Simulation summary

compound	space group	case	theory	remark	result
amorphous SiO2 between TiN(001) electrodes with 1.7 more O per nm²	-	Ti atom (bonded to 1 O at 1.84 Å and 5 N at 2.10 to 2.22 Å; bonded to the added O; in the electrode's outer plane) at interstitial O (1.8 Å into the amorphous SiO2 from the electrode's outer plane) in a stack	PBEsol ΔSCF on r2SCAN geometries	atoms' shifts narrowly missed their lab check; one small model of the interface	core-level Ti 2p binding-energy shift (relative to the same atom without the defect) 0.53 eV; initial-state part of the Ti 2p shift (relative to the same atom without the defect) 0.37 eV; final-state (screening) part of the Ti 2p shift (relative to the same atom without the defect) 0.16 eV
amorphous Ta2O5 between TiN(001) electrodes with 5.2 more O per nm²	-	Ti atom (bonded to 1 O at 1.80 Å and 4 N at 1.98 to 2.28 Å; 2.3 Å from the defect's centre; in the electrode's outer plane) at an N vacancy (in the electrode's outer plane) in a stack	r2SCAN ΔSCF	atoms' shifts narrowly missed their lab check; one small model of the interface	core-level Ti 2p binding-energy shift (relative to the same atom without the defect) -0.28 eV
4H-SiC	P63mc	interstitial fluorine complexed with a titanium substitutional on silicon, 4H polytype, charge +1, on the Si site with 4 C at 1.88 to 1.89 Å, atom: Ti with 1 F at 1.86 Å, 4 C at 1.99 to 2.11 Å and 3 Si at 2.55 Å, part of the defect	r2SCAN ΔSCF	such values missed their lab check, which had only other elements	core-level Ti 2p binding-energy shift (relative to Ti on Si's site at charge 0) 0.25 eV; initial-state part of the Ti 2p shift (relative to Ti on Si's site at charge 0) 0.25 eV; final-state (screening) part of the Ti 2p shift (relative to Ti on Si's site at charge 0) 0.00 eV
2H-MoS2	P63/mmc	Se on S's site next to Ti on Mo's site, 2H polytype, at the measured lattice, charge -2, atom: Ti with 5 S at 2.40 Å and 1 Se at 2.52 Å, part of the defect	HSE06 ΔSCF on r2SCAN geometries	such values missed their lab check, which had only other elements	core-level Ti 2p binding-energy shift (relative to Ti on Mo's site at charge -2) -0.04 eV
o-Hf0.5Zr0.5O2 layer with TiN(111) contacts on both sides and a surplus of 5.6 O atoms per nm²	-	Ti atom (bonded to 4 N at 2.08 to 2.12 Å and 2 O at 2.17 to 2.41 Å; bonded to the added N; in the electrode's outer plane that the polarization points away from) at N on O's site (1.3 Å outside the electrode's outer plane that the polarization points away from) in a stack	r2SCAN ΔSCF	atoms' shifts narrowly missed their lab check; one small model of the interface; the oxide has a head-to-head domain wall	core-level Ti 2p binding-energy shift (relative to the same atom without the defect) 0.01 eV